First-principles data

tetragonal Al4NAs2Bi [I-4]; SevenNet-l3i5 (machine-learned potential) (remark: without LO-TO splitting); top optical phonon 536 cm-1
cubic AlNbO4 [F-43m], at a pressure of 6 GPa; HSE06 hybrid DFT; theoretical smallest direct gap 6.652 eV
monoclinic Gd3GaO6 [Cm]; GGA-PBEsol (remark: doubtful: the cell and its end members may not have kept one structure); energy of mixing from Ga2O3 and Gd2O3 in the C2/m structure 145.9 meV/atom
monoclinic CdHgS2 [C2]; HSE12; theoretical smallest direct gap 2.039 eV